DFT results

[HSE06 (partly with r2SCAN force constants) + T-matrix and Boltzmann transport] 4H-silicon carbide (P6₃mc, No. 186), In_C, 4H, hexagonal carbon site, -1 charge state, defect density 1e20 cm⁻³, electron-phonon scattering neglected, isotropic average (remark: the same calculation in r2SCAN missed its lab check on dopants that give free carriers; the defect's scattering is probably a little low; from a small supercell, whose images affect the defect strongly): lattice thermal conductivity at 300 K with defect scattering from force-constant changes only = 247 W m-1 K-1
[HSE06 (partly with r2SCAN force constants) + T-matrix and Boltzmann transport] α-Al2O3 (R-3c), Sn on Al's site, charge +1, no free-carrier scattering, averaged over directions (remark: the same calculation in r2SCAN missed its lab check on dopants that give free carriers; the defect's scattering is probably a little low): κ_L at 300 K with 1 × 10¹⁷ defects/cm³ = 37.3 W m-1 K-1, phononic thermal conductivity at 300 K with 1 × 10¹⁸ defects per cubic centimeter = 37.1 W m-1 K-1, lattice thermal conductivity κ_l (300 K, 1e19 defects/cm³) = 35.6 W m-1 K-1, lattice thermal conductivity (LTC) with 1 × 10^20 defects/cm^3 at T = 300 K = 28.1 W m-1 K-1, lattice thermal conductivity (LTC) with 1 × 10^21 defects/cm^3 at T = 300 K = 14.2 W m-1 K-1